DFT results

At the LAK on r2SCAN geometries level, an O atom (bonded to 2 Ga and 1 Zn; 2.44 Å from the defect) at an O vacancy (charge +2; the missing O was bonded to 1 Ga and 3 Zn; nearest metals Ga at 2.1 Å, Zn at 2.2 Å, Zn at 2.3 Å, Zn at 2.4 Å and Zn at 3.7 Å) in amorphous gallium zinc oxide with an atomic Ga:Zn ratio of 1:1 (remark: such values missed their lab check; a learned potential made the glass) shows a C_Q (e²qQ/h) of ¹⁷O of 4.36 MHz.

At the GGA-PBEsol level, the band of the Si-O stretch of O bonded to Hf and Si (mixed with the Hf-O stretch of O bonded to Hf and Si; one mode per cell) at the reacting site before the step O-HfBr3* + NH3 → O-HfBr2(NH2)* + HBr (earlier: HfBr4 binds at O-H and loses Br as HBr) on α-cristobalite SiO2(101) with a single-silanol density of 4.9 nm⁻² (1.6 nm² cell) (remark: such values missed their lab check in r2SCAN+rVV10) shows a harmonic frequency of 1003 cm⁻¹.

At the HSE06 on r2SCAN geometries level, an O atom (bonded to 3 In and 1 Ga; 3.40 Å from the defect) at an O vacancy (charge 0; the missing O was bonded to 2 In and 1 Ga; nearest metals In at 1.8 Å, Ga at 1.8 Å, In at 2.5 Å, Ga at 3.6 Å and Ga at 3.6 Å) in amorphous indium gallium oxide with an atomic In:Ga ratio of 1:2 (remark: such values missed their lab check; a learned potential made the glass) shows a C_Q (e²qQ/h) of ¹⁷O of 1.78 MHz.

At the r2SCAN+rVV10//rev-vdW-DF2 level, the reaction Ti(N(CH3)2)3(Cp)* → Ti(N(CH3)2)3* + (Cp)* on Si-terminated C54-TiSi2(111) precovered with 3.3 N(CH3)2 per nm² (1.82 nm² cell) (remark: the same calculation in rev-vdW-DF2 missed its lab check on clean surfaces' barriers; it binds differently on the clean surface) shows a ΔE_TS relative to the clean surface (gas-phase reference for both) of 1.77 eV.

At the HSE level, a S-vacancy complex (V_Ge–S_Ge) in alpha-Ge (at the measured lattice, charge +1, spin 1/2, about Cs symmetry, nucleus: Ge with 4 Ge at 2.44 to 2.47 Å, 4.19 Å from the atom with the most spin, mean of 2 alike) (remark: probably depends on the cell's size; sensitive to the k-mesh; rough, as it's sensitive to the k-mesh; the isotropic part lacks core polarization) shows an a_iso(⁷³Ge) of -6.26 MHz and an anisotropic ⁷³Ge hyperfine coupling constant b (A∥ = a + 2b) of -2.46 MHz.

At the r2SCAN+rVV10//rev-vdW-DF2 level, AlH2F* on Al-terminated NiAl(100) (remark: the same calculation in rev-vdW-DF2 missed its lab check) shows an adsorption energy, with more negative values meaning stronger binding of -2.94 eV and a ΔE_f (vs. Al(s), HF(g), H2(g)) of -3.26 eV.

At the PBEsol on rescaled r2SCAN geometries level, the V_Al–S complex in ScAl (No. 221) (S next to 1 Al and 4 Sc) (remark: not checked against measurements) shows a binding energy of interstitial sulfur to the vacancy excluding ZPE (positive for attraction) of 1.55 eV and a trapping energy of interstitial sulfur at the vacancy (positive if trapping is favourable, including r2SCAN zero-point energy) of 1.56 eV.

According to HSE06 ΔSCF on r2SCAN geometries, an O atom (neighbours Ga at 1.85 Å (which has 4 O), In at 2.16 Å (5 O), In at 2.24 Å (3 O); 3.08 Å from the defect) at an O vacancy (charge 0; the missing O was bonded to 3 In; nearest metals In at 1.6 Å, In at 2.2 Å, In at 2.6 Å, In at 2.8 Å and Ga at 3.0 Å) in amorphous indium gallium oxide with an atomic In:Ga ratio of 3:1 (remark: not checked against measurements; a learned potential made the glass) has an O 1s chemical shift in binding energy, referenced to the average of all O sites in the defect-free film of 0.15 eV.